Q: What does DFT-r2SCAN give for rhombohedral CaMgMnTi3O8 (R3m, rhombohedral)?
A: The theoretical density is 4.00 g/cc, the formation energy with respect to competing phases is 108 meV/atom, the E_coh is 6.13 eV atom⁻¹ and the total density of states (TDOS) at EF is 0.20 per eV per atom.

Q: What does DFT-r2SCAN give for WAl2C2O (R3m)?
A: The ratio of the second-largest to the largest principal plasma energy is 1, the solar absorptance of a flat surface is 53 %, the visible light transmission (VLT) at 200 nm film thickness is 0.00 %, the LSPR quality factor −ε′/ε″ (λ = 555 nm) is 0.00, the R(555 nm) is 34 % and the difference in reflectivity between polarization directions at a wavelength of 555 nm is 7 points.

Task: estimate the DFT-r2SCAN result for a (10-12)-oriented surface of hexagonal TiTaN2 (P63/mmc, hexagonal).
Answer: work function 3.82 eV

Q: What does DFT-r2SCAN give for tetragonal CsBa7Ta4Nb4O24 (P4mm, tetragonal)?
A: The net spin moment is 0.00 Bohr magnetons per atom.

Q: What does DFT-r2SCAN give for a (11-20)-oriented surface of hexagonal Sc2SiBSe (P-6m2, hexagonal)?
A: The γ_surf is 1.34 J m⁻².

Q: What does DFT-HSE06 give for orthorhombic Li2CuGaF6 (Pnnm, orthorhombic)?
A: The calculated VBM–CBM gap is 3.59 eV.

Q: What does DD-RSH-CAM with spin-orbit coupling give for monoclinic Cs4Te2Se3S (Pm, monoclinic)?
A: The calculated VBM–CBM gap is 1.85 eV.

Task: estimate the DFT-r2SCAN result for orthorhombic LaNiGa2 (Cmmm, orthorhombic).
Answer: volume per atom 19.7 A^3/atom

Q: What does DFT-r2SCAN give for the (10-11) surface of ZnHfN2 (P3m1)?
A: The γ_surf is 1.49 J m⁻².

Q: What does DFT-r2SCAN give for tetragonal Ca4AcIr (I4/m, tetragonal)?
A: The width of the photon-energy interval showing hyperbolic behaviour is 0.00 eV, the C* value in CIELAB colour space is 12, the perceptual lightness L* is 81, the a* value is 2, the b* component in CIE L*a*b* color space is 12 and the minimum principal-axis plasma energy ħω_p,min is 2.74 eV.

Task: estimate the Boltzmann equation in the hybrid HSE06 result for monoclinic AlWO4 (C2/m, monoclinic) (temperature: 300).
Answer: average κL at 300 K (HSE06, BTE) 32.32 W m⁻¹ K⁻¹, smallest principal value of the HSE06 BTE lattice thermal conductivity tensor at 300 K 18.34 W m⁻¹ K⁻¹, κL,max/κL,min at 300 K (HSE06, BTE) 2.45, mean ratio of phonon linewidth to phonon frequency at 300 K from the Boltzmann equation with HSE06 force constants 0.90 % and coherence fraction κC/κL at 300 K (HSE06, BTE) 2.00 %

Q: What does DFT-r2SCAN give for triclinic Pb3BiNiNb3O13 (P1, triclinic)?
A: The rigidity modulus is 51 GPa and the modulus of elasticity in tension is 130 GPa.